First-principles data

## Sn2Sb2Te5 [P-3m1]
r²SCAN+rVV10 results
calculated energy gap: 0.31 eV

## ZrTa2C [Cmmm], hydrogen interstitial defect (H_i)
r²SCAN results
H binding energy (one added atom): 0.87 eV
partial atomic volume of a single added H atom: 0.8 Å^3
change in the cell's net magnetic moment due to a single hydrogen interstitial: 0.00 μ_B

## IrOsSb4C6O6F26 [P1]
HSE06 results
calculated minimum direct band gap: 2.04 eV

## Ge2BAs [I-42d]
HSE06 results
calculated energy gap: 0.64 eV

## FeCo5Ga4 [P4/mmm]
r²SCAN results
bulk modulus B_0: 186 GPa

## Ba2Pt [R-3m], (0001) facet
RPBE results
remark: on (0001), with the saddle 0.01 eV below the gas
RPBE energy barrier for dissociative chemisorption of H2O(g): 0.00 eV

## BaRu2Sb2 [I4/mmm], (100) facet
RPBE results
hydrogen adsorption energy calculated with the RPBE functional: -0.75 eV

## CaPb15Tm8Sb8O48 [P1], (10-1) facet
r²SCAN results
γ_surf: 0.84 J m-2

## beta-Ga2Se3
the study of doping limits (r²SCAN+rVV10, against HSE06's band edges) results
n-type pinning energy below the CBM: 0.08 eV
p-type doping limit above the VBM: -0.08 eV
doping limit (lesser of n-type and p-type): -0.08 eV

## Mg5GaSn [P4/mmm]
r²SCAN results
calculated energy gap: 0.00 eV

## tilasite (CaMg(AsO4)F)
HSE06 results
calculated energy gap: 6.32 eV

## Sc6Ru7Ga16 [Fm-3m]
r²SCAN results
net magnetic moment μ: 0.00 μ_B/atom

## Sr2Cu2CoO2Se2 [I4/mmm]
r²SCAN+rVV10 results
calculated density: 6.23 g/cc
formation energy with respect to competing phases: 23 meV/atom
cohesive energy: 4.68 eV/atom

## AgHg2InSe4 [Cm], (010) surface
r²SCAN results
γ_surf: 0.23 J m-2

## Ta4Cu3 [P6/mmm], (0001) facet
r²SCAN results
γ_surf: 2.37 J m-2

## TmAgMo2O8 [P2/c]
r²SCAN results
cell volume per atom: 12.4 A^3/atom

## CaZn11 [I4_1/amd], (001) facet
r²SCAN results
γ_surf: 1.13 J m-2

## HfAsS [Immm]
r²SCAN+rVV10 results
cell volume per atom: 18.7 A^3/atom

## Zn2VN3 [Cmc2_1]
HSE06 results
formation enthalpy: -0.49 eV/atom

## TiSiO4 [F-43m]
an optimally tuned hybrid (PBE-based) results
calculated difference between the minimum direct gap and the fundamental gap with the optimally tuned hybrid functional: 0.27 eV
tuned short-range Hartree–Fock exchange fraction: 31.5 %
spread of the WF selected for tuning: 1.48 Å²

## Ru2IrO6 [P321]
r²SCAN results
elastic shear modulus: 87 GPa
Young's modulus E: 235 GPa

## antiperovskite Yb3PbO, (221) facet
r²SCAN results
γ_surf: 1.12 J m-2

## Pd3S8 [R-3]
r²SCAN results
formation enthalpy: -0.23 eV/atom

## Cu16Zn8Sn7MoS32 [I-4]
HSE06 results
calculated energy gap: 1.42 eV

## MgZnNiMnTi4O12 [P1]
r²SCAN+U results
calculated density: 4.68 g/cc
formation energy with respect to competing phases: 12 meV/atom

## CaBe2Ge2-type LaNi2As2
r²SCAN results
calculated density: 7.92 g/cc
formation energy with respect to competing phases: 10 meV/atom
cohesive energy: 4.72 eV/atom
N(E_F): 0.38 per eV per atom

## B1 NdSb, (100) facet
RPBE results
hydrogen adsorption energy calculated with the RPBE functional: 0.79 eV

## Yb3Al5O12 [Ia-3d]
HSE06 results
remark: the magnetic order is undecided
maximum local moment m_max: 0.98 μ_B
μ_0M: 0.00 T
energetic preference for ferromagnetism over the lowest-lying alternative ordering: 0.0 meV per magnetic atom

## IrNb9Se20 [P-1]
r²SCAN+rVV10 results
cell volume per atom: 22.1 A^3/atom

## K2CuSb [Cmcm], (100) facet
r²SCAN+rVV10 results
γ_surf: 0.30 J m-2

## KBi2CuS4 [Cmc2_1]
r²SCAN+rVV10 results
calculated density: 5.56 g/cc
formation energy with respect to competing phases: 3 meV/atom
cohesive energy: 3.45 eV/atom

## Ta4Co4Si7 [I4/mmm], (100) facet
r²SCAN results
adsorption energy E_ads of H at the r2SCAN level: -0.97 eV
OH adsorption energy (r2SCAN): -1.437 eV
r2SCAN adsorption energy of H relative to that of OH: 0.47 eV